Relaxed structures from a DFT study of these cases:
- Sn in place of one Ti atom in the top plane of the Si/Ti-terminated C54-TiSi2(131) surface; axes a < b < c
- Sn in place of one Ti atom 0.6 Å below the Si/Ti-terminated C54-TiSi2(131) surface; axes a < b < c
- Sn in place of one Ti atom 2.8 Å below the Si/Ti-terminated C54-TiSi2(131) surface; axes a < b < c
- Sn in place of one Ti atom 4.6 Å below the Si/Ti-terminated C54-TiSi2(131) surface; axes a < b < c

They can include metastable forms, forms that only their symmetry keeps from distorting, and reference structures, such as a clean host or a free molecule. Many lattices were held, and may come from another functional. Learned potentials proposed many of the starting structures, and made any amorphous part.

A slab (40 Si, 1 Sn and 19 Ti atoms), relaxed in rev-vdW-DF2 with the first 18 atoms held:
60
Lattice="8.3057 0 0 -4.139 8.8658 0 0 0 23.3" pbc="T T F"
Si -1.577 3.965 5.5
Si 1.216 3.954 5.54
Ti 3.972 3.96 5.52
Ti -2.25 8.393 5.52
Si 0.507 8.398 5.5
Si 3.299 8.387 5.54
Si 0.493 1.588 6.075
Si 3.285 1.577 6.115
Ti 6.042 1.582 6.095
Ti -0.18 6.015 6.095
Si 2.576 6.021 6.075
Si 5.368 6.01 6.115
Ti -0.194 3.316 7.821
Si 2.562 3.321 7.801
Si 5.355 3.31 7.841
Si -0.868 7.743 7.841
Ti 1.889 7.749 7.821
Si 4.646 7.754 7.801
Si 4.607 0.957 8.32
Si -1.61 5.388 8.32
Ti 1.864 0.939 8.363
Si 7.422 0.933 8.376
Si 1.198 5.361 8.384
Ti 3.95 5.372 8.377
Si 1.176 2.663 10.128
Ti 3.952 2.684 10.107
Si 6.715 2.665 10.078
Ti -2.272 7.102 10.102
Si 0.485 7.094 10.091
Si 3.254 7.087 10.138
Si 0.452 0.293 10.647
Si 3.254 0.3 10.678
Ti 6.01 0.286 10.684
Ti -0.205 4.727 10.703
Si 2.539 4.735 10.691
Si 5.347 4.729 10.682
Ti -0.195 2.011 12.425
Si 2.541 2.034 12.375
Si 5.353 2.011 12.416
Si 4.636 6.445 12.409
Si -0.871 6.447 12.467
Ti 1.859 6.453 12.477
Si 0.367 8.555 12.849
Ti 3.95 4.063 12.946
Ti -2.31 8.529 12.934
Si -1.619 4.075 12.963
Si 3.32 8.507 12.985
Si 1.22 4.045 13.099
Si 6.598 1.609 14.526
Si 0.281 5.841 14.604
Ti 3.953 1.432 14.662
Ti -2.254 5.868 14.662
Si 1.242 1.404 14.763
Si 3.48 5.702 14.792
Si -3.649 7.942 15.245
Ti -0.227 3.454 15.287
Si 2.517 3.513 15.306
Si 5.229 3.588 15.339
Si -1.231 8.101 15.389
Sn 1.813 7.974 15.632

A slab (40 Si, 1 Sn and 19 Ti atoms), relaxed in rev-vdW-DF2 with the first 18 atoms held:
60
Lattice="8.3057 0 0 -4.139 8.8658 0 0 0 23.3" pbc="T T F"
Si -1.577 3.965 5.5
Si 1.216 3.954 5.54
Ti 3.972 3.96 5.52
Ti -2.25 8.393 5.52
Si 0.507 8.398 5.5
Si 3.299 8.387 5.54
Si 0.493 1.588 6.075
Si 3.285 1.577 6.115
Ti 6.042 1.582 6.095
Ti -0.18 6.015 6.095
Si 2.576 6.021 6.075
Si 5.368 6.01 6.115
Ti -0.194 3.316 7.821
Si 2.562 3.321 7.801
Si 5.355 3.31 7.841
Si -0.868 7.743 7.841
Ti 1.889 7.749 7.821
Si 4.646 7.754 7.801
Si 4.611 0.957 8.321
Si -1.611 5.388 8.324
Ti 1.864 0.938 8.363
Si 7.427 0.931 8.387
Si 1.197 5.366 8.38
Ti 3.954 5.374 8.378
Si 1.174 2.655 10.123
Ti 3.951 2.675 10.097
Si 6.696 2.673 10.079
Ti -2.277 7.099 10.111
Si 0.485 7.101 10.079
Si 3.27 7.092 10.151
Si 0.467 0.288 10.675
Si 3.268 0.289 10.694
Ti 6.009 0.3 10.687
Ti -0.209 4.727 10.691
Si 2.559 4.726 10.664
Si 5.336 4.725 10.723
Ti -0.241 1.996 12.418
Si 2.568 2.029 12.366
Ti 1.835 6.433 12.381
Si 5.35 2.022 12.467
Si -0.864 6.443 12.451
Si 4.613 6.492 12.457
Si 0.439 8.558 12.874
Si 1.206 4.012 12.973
Si -1.62 4.091 12.989
Ti 3.937 4.098 13.026
Ti -2.252 8.513 12.986
Si 3.267 8.492 13.011
Si 1.201 1.536 14.584
Si 0.533 5.755 14.628
Ti 3.886 1.442 14.704
Si 6.624 1.384 14.695
Ti -2.264 5.898 14.681
Si 3.142 5.917 14.68
Ti -0.257 3.457 15.241
Si 2.485 3.549 15.249
Si -0.327 7.863 15.207
Si 5.327 3.503 15.284
Si -2.522 8.36 15.71
Sn 3.178 8.05 16.433

A slab (40 Si, 1 Sn and 19 Ti atoms), relaxed in rev-vdW-DF2 with the first 18 atoms held:
60
Lattice="8.3057 0 0 -4.139 8.8658 0 0 0 23.3" pbc="T T F"
Si -1.577 3.965 5.5
Si 1.216 3.954 5.54
Ti 3.972 3.96 5.52
Ti -2.25 8.393 5.52
Si 0.507 8.398 5.5
Si 3.299 8.387 5.54
Si 0.493 1.588 6.075
Si 3.285 1.577 6.115
Ti 6.042 1.582 6.095
Ti -0.18 6.015 6.095
Si 2.576 6.021 6.075
Si 5.368 6.01 6.115
Ti -0.194 3.316 7.821
Si 2.562 3.321 7.801
Si 5.355 3.31 7.841
Si -0.868 7.743 7.841
Ti 1.889 7.749 7.821
Si 4.646 7.754 7.801
Si 4.608 0.959 8.311
Si -1.613 5.395 8.334
Ti 1.861 0.94 8.361
Si 7.429 0.929 8.377
Si 1.201 5.365 8.38
Ti 3.947 5.374 8.37
Si 1.199 2.655 10.131
Ti 3.957 2.67 10.11
Si 6.709 2.664 10.074
Ti -2.294 7.1 10.127
Si 0.483 7.093 10.071
Si 3.27 7.102 10.14
Ti 6.002 0.289 10.642
Si 0.449 0.309 10.654
Si 3.254 0.295 10.659
Ti -0.202 4.71 10.706
Si 2.571 4.738 10.657
Si 5.364 4.707 10.742
Si -0.863 6.499 12.325
Ti -0.204 2.001 12.442
Si 2.584 2.037 12.397
Si 5.376 2.025 12.383
Ti 1.838 6.47 12.424
Si 4.556 6.475 12.354
Si 1.208 4.015 12.906
Ti -2.281 8.535 12.948
Si 0.46 8.55 12.925
Si -1.628 4.093 13.014
Ti 3.955 4.077 13.101
Si 3.254 8.499 13.053
Si -0.05 5.941 14.549
Ti 3.992 1.452 14.625
Si 1.227 1.384 14.724
Si 6.615 1.4 14.656
Si 2.208 5.239 14.813
Ti -0.147 3.491 15.234
Si 5.577 3.647 15.192
Sn 4.921 6.536 15.23
Ti 1.757 7.827 15.193
Si -0.944 8.045 15.308
Si 2.494 3.094 15.865
Si 8.039 0.116 16.197

A slab (40 Si, 1 Sn and 19 Ti atoms), relaxed in rev-vdW-DF2 with the first 18 atoms held:
60
Lattice="8.3057 0 0 -4.139 8.8658 0 0 0 23.3" pbc="T T F"
Si -1.577 3.965 5.5
Si 1.216 3.954 5.54
Ti 3.972 3.96 5.52
Ti -2.25 8.393 5.52
Si 0.507 8.398 5.5
Si 3.299 8.387 5.54
Si 0.493 1.588 6.075
Si 3.285 1.577 6.115
Ti 6.042 1.582 6.095
Ti -0.18 6.015 6.095
Si 2.576 6.021 6.075
Si 5.368 6.01 6.115
Ti -0.194 3.316 7.821
Si 2.562 3.321 7.801
Si 5.355 3.31 7.841
Si -0.868 7.743 7.841
Ti 1.889 7.749 7.821
Si 4.646 7.754 7.801
Si 4.607 0.957 8.315
Si -1.609 5.391 8.33
Ti 1.862 0.94 8.36
Si 7.422 0.931 8.381
Si 1.198 5.366 8.381
Ti 3.948 5.373 8.364
Si 1.178 2.66 10.129
Ti 3.96 2.671 10.109
Si 6.71 2.668 10.095
Ti -2.271 7.1 10.119
Si 0.478 7.09 10.088
Si 3.285 7.089 10.142
Si 2.55 4.734 10.637
Si 0.462 0.303 10.661
Si 3.252 0.293 10.665
Ti 6.01 0.288 10.658
Ti -0.212 4.722 10.712
Si 5.352 4.724 10.722
Si 2.564 2.024 12.385
Si 5.374 2.013 12.44
Ti 1.852 6.446 12.396
Si 4.622 6.462 12.434
Ti -0.214 2.015 12.454
Si -0.87 6.463 12.466
Ti 3.909 4.065 12.913
Si 0.47 8.535 12.888
Si 1.223 4.026 13.035
Si -1.634 4.133 13.03
Si 3.272 8.481 13.008
Ti -2.294 8.552 12.961
Si 6.599 1.404 14.641
Si 1.199 1.404 14.732
Ti 3.978 1.385 14.666
Si 0.393 5.771 14.664
Si 3.174 5.754 14.653
Si 5.353 3.686 15.074
Si -3.585 7.718 15.143
Si -0.887 7.834 15.088
Ti 1.812 7.829 15.165
Ti -0.27 3.418 15.284
Si 2.608 3.449 15.347
Sn -1.898 5.713 16.724

A slab (40 Si, 1 Sn and 19 Ti atoms), relaxed in rev-vdW-DF2 with the first 18 atoms held:
60
Lattice="8.3057 0 0 -4.139 8.8658 0 0 0 23.3" pbc="T T F"
Si -1.577 3.965 5.5
Si 1.216 3.954 5.54
Ti 3.972 3.96 5.52
Ti -2.25 8.393 5.52
Si 0.507 8.398 5.5
Si 3.299 8.387 5.54
Si 0.493 1.588 6.075
Si 3.285 1.577 6.115
Ti 6.042 1.582 6.095
Ti -0.18 6.015 6.095
Si 2.576 6.021 6.075
Si 5.368 6.01 6.115
Ti -0.194 3.316 7.821
Si 2.562 3.321 7.801
Si 5.355 3.31 7.841
Si -0.868 7.743 7.841
Ti 1.889 7.749 7.821
Si 4.646 7.754 7.801
Ti 1.861 0.939 8.35
Si 4.605 0.961 8.316
Si -1.611 5.382 8.32
Si 7.419 0.936 8.378
Si 1.207 5.359 8.378
Ti 3.952 5.379 8.395
Si 0.408 7.151 9.949
Si 3.332 7.179 10.04
Ti 3.976 2.645 10.142
Si 6.73 2.677 10.101
Ti -2.275 7.099 10.114
Si 1.189 2.628 10.153
Si 2.548 4.658 10.496
Si 0.481 0.303 10.704
Si 3.265 0.279 10.708
Ti 6.004 0.309 10.718
Ti -0.171 4.733 10.715
Si 5.353 4.719 10.694
Si 2.54 2.048 12.373
Ti -0.219 2.055 12.43
Si -0.995 6.438 12.443
Si 4.785 6.435 12.428
Si 5.359 2.074 12.496
Sn 1.89 6.378 12.54
Si 0.379 8.646 12.934
Si -1.573 4.109 13.035
Ti 3.898 4.129 13.03
Ti -2.268 8.524 13.038
Si 3.44 8.607 13.211
Si 1.253 3.866 13.373
Ti 3.921 1.442 14.693
Si 6.567 1.466 14.707
Ti -2.228 5.823 14.744
Si 1.188 1.436 14.789
Si 3.491 5.7 15.17
Ti 1.894 7.841 15.158
Si -0.778 7.892 15.223
Ti -0.311 3.466 15.338
Si 5.199 3.57 15.325
Si 4.574 7.864 15.305
Si 0.366 5.832 15.427
Si 2.502 3.505 15.498

A slab (40 Si, 1 Sn and 19 Ti atoms), relaxed in rev-vdW-DF2 with the first 18 atoms held:
60
Lattice="8.3057 0 0 -4.139 8.8658 0 0 0 23.3" pbc="T T F"
Si -1.577 3.965 5.5
Si 1.216 3.954 5.54
Ti 3.972 3.96 5.52
Ti -2.25 8.393 5.52
Si 0.507 8.398 5.5
Si 3.299 8.387 5.54
Si 0.493 1.588 6.075
Si 3.285 1.577 6.115
Ti 6.042 1.582 6.095
Ti -0.18 6.015 6.095
Si 2.576 6.021 6.075
Si 5.368 6.01 6.115
Ti -0.194 3.316 7.821
Si 2.562 3.321 7.801
Si 5.355 3.31 7.841
Si -0.868 7.743 7.841
Ti 1.889 7.749 7.821
Si 4.646 7.754 7.801
Si 7.501 0.93 8.204
Si 4.527 0.991 8.17
Si -1.616 5.398 8.332
Ti 1.866 0.946 8.407
Si 1.23 5.347 8.389
Ti 3.962 5.359 8.377
Si 6.697 2.868 9.967
Si 0.405 7.046 9.989
Si 1.179 2.702 10.137
Ti 3.999 2.686 10.116
Ti -2.251 7.165 10.121
Si 3.392 6.985 10.196
Si 3.141 0.379 10.748
Si 2.54 4.736 10.691
Ti -0.184 4.756 10.748
Sn 6.038 0.347 10.792
Si 0.619 0.38 10.759
Si 5.351 4.786 10.764
Si 4.649 6.575 12.433
Ti -0.205 2.091 12.528
Si 2.579 2.118 12.474
Si -0.865 6.5 12.472
Ti 1.93 6.53 12.472
Si 5.358 2.186 12.686
Si -1.616 4.189 12.986
Ti 3.921 4.214 12.999
Si 1.213 4.145 13.11
Ti -2.249 8.605 13.07
Si 0.398 8.44 13.237
Si 3.44 8.516 13.393
Ti 3.94 1.47 14.706
Ti -2.232 5.908 14.73
Si 6.581 1.496 14.765
Si 3.364 5.918 14.821
Si 0.405 5.953 14.766
Si 1.246 1.477 14.852
Ti -0.264 3.523 15.258
Si 2.53 3.587 15.304
Si 5.23 3.608 15.312
Ti 1.861 7.935 15.366
Si -0.921 8.02 15.423
Si -3.669 7.968 15.482
